Simulation summary

| crystal | space group | case | method | remark | result |
|---|---|---|---|---|---|
| monoclinic CeP$_4$Rh$_4$Y$_3$ | C2 | +1% isotropic strain within the (001) plane | r2SCAN meta-GGA | doubtful: the average over energy may be far from the value at the Fermi level itself, and can even change the other way | DOS within ~0.4 eV of E$_F$ 0.862 states/eV per atom |
| monoclinic C$_3$H$_6$N$_8$O | P2$_1$/c | under 4 GPa pressure | rVV10 | without LO-TO splitting | highest phonon wavenumber at q = 0 (without LO–TO splitting) 3340 cm⁻¹ |
| orthorhombic B$_4$CoCr$_4$Ni | Pmmm | +2% isotropic strain within the (100) plane | DFT-LDA | - | calculated band gap E$_g$ 0.00 eV |
| triclinic Au$_6$TiY | P1 | ordered, space group P1, 67% unlike pairs | PET-OMat-S (machine-learned potential) | - | ΔE$_f$ -0.53 eV per atom |
| pyrochlore O$_7$Sc$_2$Si$_2$ | Fd$\bar{3}$m | shear strain of +2.25% between the [001] and [110] directions | PET-OMat-S (machine-learned potential) | - | total energy per atom referenced to zero strain 1.852 meV/atom; shear stress σ$_s$ 2.822 GPa |
| cubic CoIrMnPb | F$\bar{4}$3m | constrained to the MnIrCoGe lattice | DFT (PBEsol) | - | Debye temperature from elastic constants 318.1 K |
| orthorhombic C$_3$Zr$_2$ | Cmcm | - | vdW-DF3-opt1 | doubtful: it includes the strain energy of another functional's geometry | ΔE$_f$ -0.18 eV per atom |
| PdCo4 | C2/m | - | r2SCAN meta-GGA | - | crystallographic density D$_x$ 9.675 g cm⁻³; mean NN distance 2.452 angstrom; lattice parameter along the a axis 8.445 angstrom; unit cell dimension b 2.573 angstrom; unit-cell edge length c 6.252 angstrom; lattice angle β of the conventional cell 120.2 ° |
| tetragonal AgHfTa | P4/nmm | - | PET-OMAD-S (machine-learned potential) | - | bulk modulus K 134 GPa |
| tetragonal Co$_2$Ga$_2$IrMn$_2$Pd | P$\bar{4}$m2 | biaxially strained by +2.4% in the (001) plane, cell otherwise fixed | r2SCAN meta-GGA | - | total magnetic moment per atom 1.23 μB per atom |
| trigonal Ag$_4$Cu$_5$Ru | P3m1 | - | PET-OMat-S (machine-learned potential) | - | G$_H$ 36.92 GPa; Young's modulus E in the Hill approximation 100.9 GPa; elastic tensor component C$_{11}$ 194.8 GPa; elastic tensor component C$_{12}$ 118.3 GPa; elastic tensor component C$_{13}$ 81.28 GPa; elastic tensor component C$_{33}$ 187.9 GPa |
| tetragonal CdGa$_2$Te$_4$ | P$\bar{4}$2m | - | HSE06 hybrid DFT | doubtful: it includes the strain energy of another functional's geometry | ΔE$_f$ -0.47 eV per atom |
| orthorhombic F$_7$InKTl | Imma | ordered, space group Imm2, 0% unlike pairs | SevenNet-l3i5 (machine-learned potential) | - | ω$_{max}$(Γ) of the simulation cell 520.5 cm⁻¹; energy relative to the ordered Amm2 structure -2.112 meV/atom |
| Be2CuScTe4 | I-42m | - | TASK | - | effective mass of electrons 0.84 m_e |
| BaLiPt | P4/nmm | - | PET-MAD-S 1.6 (machine-learned potential) | - | minimum optical phonon frequency ω$_{min}$ at the Γ point (imaginary modes negative) 52.54 cm⁻¹ |
| tetragonal BaO$_9$Ta$_7$ | P4/mmm | - | DFT (PBEsol) | - | elastic tensor component C$_{33}$ 403.4 GPa; elastic tensor component C$_{44}$ 116.0 GPa; Poisson's ratio ν$_H$ in the Hill approximation 0.243; longitudinal sound velocity v$_l$ (polycrystalline) 5.999 km s⁻¹; transverse elastic wave velocity in the polycrystal 3.494 km s⁻¹; Debye temperature from elastic constants 495.3 K |
| tetragonal ScSi$_2$ | I4/mmm | - | RPA@r2SCAN | - | ΔE$_f$ -0.20 eV per atom |
| Ag2Cu2TiS4 | I-42m | - | HSE06 hybrid DFT | - | ΔE$_f$ -0.70 eV per atom |
| TaSnPtS6 | P3m1 | - | DFT-LDA | doubtful: it includes the strain energy of another functional's geometry | ΔE$_f$ -0.71 eV per atom |
| delafossite CuO$_2$Y | R$\bar{3}$m | biaxially strained by +3% in the (0001) plane, cell otherwise fixed | HSE06 hybrid DFT | - | mean NN distance 1.963 angstrom; minimum first-shell coordination distance d$_{min}$ of Y 2.326 angstrom; maximum distance from Y to its first-shell neighbors 2.326 angstrom |
| triclinic Co$_3$Fe$_3$Hf$_4$Mn$_2$ | P$\bar{1}$ | - | HSE06 hybrid DFT | - | DOS within ~0.4 eV of E$_F$ 0.329 states/eV per atom; spin polarisation in the vicinity of the Fermi level 14.97 %; largest local magnetic moment (spin contribution) 3.214 Bohr magnetons |
| monoclinic S$_4$SrTl$_2$Zn$_2$ | C2/m | - | MVS | - | hole effective mass m$_h$* harmonically averaged over directions 0.478 m_e |
| monoclinic BaGe$_2$O$_5$ | C2/m | - | PET-OMat-S (machine-learned potential) | - | minimum optical phonon frequency ω$_{min}$ at the Γ point (imaginary modes negative) 51.79 cm⁻¹ |
| orthorhombic Cu$_2$HgSe$_2$SiTe$_2$ | Ama2 | - | PET-MAD-S 1.6 (machine-learned potential) | - | ΔE$_f$ -0.20 eV per atom |